First-principles data

| compound | case | theory | remark | ¹¹⁵In quadrupolar coupling constant C_Q [MHz] | η_Q |
|---|---|---|---|---|---|
| amorphous InGaZnO4 of low density (5.53 g/cm³) | In atom (bonded to 5 O at 2.07 to 2.21 Å), defect-free, quenched sample 7 | r²SCAN | such values missed their lab check, which had only other elements; a learned potential made the glass | 410 | 0.21 |